Calculated properties

GGA-PBE gives an isolated sheet of Ti2S3Se (using the Hf2S3Se cell parameters) an ionization potential of 6.10 eV.